* Sb3Se4 (C2/m): r2SCAN+rVV10 nearest neighbours (Sb–Se) 2.79 Å